First-principles data

[BEEF-vdW on rev-vdW-DF2 geometries] pristine Cu(110), ordered monolayer of the phosphonic acid C4H11O3P (R-PO(OH)2 → RPO3H* + ½ H2, R = butyl), packing density 3.72 molecules/nm², 1 per supercell (remark: not checked against measurements): surface work function prior to functionalisation = 4.66 eV
[HSE06-D3(BJ)//r2SCAN+rVV10 with a ωB97M-V cluster correction] Ge(100)-2×1 with the dangling bond of every dimer atom saturated by one Cl, etch step (*Ge)2(*GeCl)GeCl + NH3(g) → (*Ge)2(*GeCl)Ge(NH2) + HCl(g) (NH3 replacing Cl), in-plane cell area of 1.28 nm² (remark: r2SCAN+rVV10 missed its lab check on barriers; the saddle may be that of another motion): reverse barrier from the adsorbed products = 0.12 eV
[r2SCAN ΔSCF on r2SCAN+rVV10 geometries] pristine Ir(111), O atom (bonded to C; O-C 1.14 Å; one of 2 alike) of intact adsorbed dicobalt hexacarbonyl tert-butylacetylene, adsorbed at a surface density of 0.63 × 10¹⁴ per cm² (remark: not checked against measurements; partly dissociated, with a bond stretched by over 18%; at best metastable, as a reacted form is lower): initial-state part of the O 1s shift (relative to O bonded to C in gaseous CCTBA, after adding the adsorbate-free surface's work function) = 0.33 eV
[ωB97M-V//ωB97X-D3(BJ)] the gas-phase dissociation SbMe2(tBu)⁺ → SbMe2⁺ + tBu (remark: not checked against measurements): ΔE_diss(0 K) = 2.07 eV
[optB86b-vdW on r2SCAN geometries] palladium silicide (Pd2Si) (P-62m), Zn at the Si position, most stable of the symmetry-inequivalent sites, chemical-potential limits from the pure elements or the onset of spontaneous vacancies, other compounds neglected (remark: not checked against measurements): Zn impurity formation energy in the Pd-rich limit, referenced to bulk Zn = -1.48 eV, Zn impurity formation energy in the Si-rich limit, referenced to bulk Zn = 0.54 eV
[r2SCAN on HSE06 geometries] alpha-quartz silica (P3221), Ge–Li defect pair (Ge_Si–Li_i), charge 0, spin 1/2, about C1 symmetry, nucleus: O with 1 Si at 1.61 Å, 1 Li at 1.87 Å and 1 Ge at 1.88 Å, 1.88 Å from the atom with the most spin (remark: this charge is never the stable one): quadrupolar coupling constant χ of oxygen-17 = -5.49 MHz, net unpaired spin inside the atomic Voronoi polyhedron = 0.011 electrons
[RPBE on rescaled rev-vdW-DF2 geometries] Rh substituting for one Ru atom in the first layer of the Ru(10-10) surface (remark: the same calculation in rev-vdW-DF2 missed its lab check on pure metals): substitutional energy of Rh at the Ru site (μ_Rh and μ_Ru from the pure solids) = -0.39 eV, segregation energy E_seg with respect to the same type of site at a depth of 4.6 Å (negative if this site is favoured) = -0.34 eV
[G0W0@ωB97X-D3(BJ)//ωB97X-D3(BJ)] gaseous IrMe2, name: dimethyliridium (remark: not checked against measurements): EB of occupied level 1 (numbered from the HOMO, degenerate levels grouped) = 7.9 eV, EB of occupied level 2 (numbered from the HOMO, degenerate levels grouped) = 8.2 eV, EB of occupied level 3 (numbered from the HOMO, degenerate levels grouped) = 8.5 eV, EB of occupied level 4 (numbered from the HOMO, degenerate levels grouped) = 8.7 eV, EB of occupied level 5 (numbered from the HOMO, degenerate levels grouped) = 9.2 eV, EB of occupied level 6 (numbered from the HOMO, degenerate levels grouped) = 11.3 eV
[rev-vdW-DF2] atomic H adsorbed on Al-terminated RuAl(100) precovered with 20.5 H per nm², A = 1.07 nm²: total net Bader charge summed over the adsorbate atoms = -0.66 e, Δφ on adsorption = 0.30 eV, highest harmonic vibrational frequency of the adsorbate = 1862 cm-1
[ωB97X-D3(BJ)] the product complex of the gas-phase ligand exchange Al(C2H5)3 + SiCl(CH3)3 → Al(C2H5)2Cl + Si(CH2CH3)(CH3)3, singlet: Al–C distance (bond broken in the reaction) = 2.58 angstrom, MBO of the Al–C bond that breaks in the reaction = 0.24, Si–Cl distance (bond broken in the reaction) = 4.43 angstrom, MBO of the Si–Cl bond that breaks in the reaction = 0.00, d(Al–Cl) for the bond formed by the reaction = 2.14 angstrom, aluminum-chlorine bond order from Mayer analysis for the bond that the reaction forms = 1.09
[HSE06 on r2SCAN+rVV10 geometries] wurtzite AlN with Li on 2.08% of the cation sites and Hf on 4.17% of the cation sites, stress-free, one quasi-random Al45Hf2LiN48 cell (remark: this method missed its lab check): computed bandgap (counting any defect levels) = 4.61 eV
[LAK on r2SCAN geometries] amorphous Ga2O3, Ga atom (bonded to 5 O; 3.83 Å from the defect) at an O vacancy (charge 0; the missing O was bonded to 3 Ga; nearest metals Ga at 1.4 Å, Ga at 1.8 Å, Ga at 2.2 Å, Ga at 2.8 Å and Ga at 3.0 Å) (remark: such values missed their lab check; a learned potential made the glass; the sign means little, as η is near 1): quadrupole interaction constant C_Q of the ⁷¹Ga nucleus = 22.5 MHz
[RPBE on r2SCAN geometries] osmium (Os) (P63/mmc), vacancy-assisted Pd migration, replacing osmium, with an osmium-site vacancy as its partner (remark: the same calculation in r2SCAN missed its lab check on differences between solutes): Q with thermal equilibrium vacancies = 5.67 eV, Q at fixed vacancy concentration = 2.60 eV
[LAK on r2SCAN geometries] amorphous Ga-Zn oxide (Ga:Zn = 1:2), Ga atom (bonded to 4 O at 1.81 to 1.92 Å), defect-free, quenched sample 7 (remark: such values missed their lab check; a learned potential made the glass): quadrupole interaction constant C_Q of the ⁷¹Ga nucleus = -17.7 MHz
[r2SCAN] antipolar orthorhombic (Pbca) ZrO2 with Al on 6.25% of the cation sites and H on 3.12% of the anion sites, stress-free, one quasi-random Zr30Al2O62H2 cell (remark: not checked against measurements): energy relative to the polar orthorhombic Pca2_1 phase = 11.7 meV per formula unit
[r2SCAN+rVV10] polar orthorhombic ZrO2 (Pca2₁) with C on 1.56% of anion sites, charge-compensated by vacancies on 1.56% of O sites, Zr32CO62 cell at its equilibrium lattice parameters: V per cation = 34.05 Å3, average polar anion displacement relative to the fluorite structure = 0.247 angstrom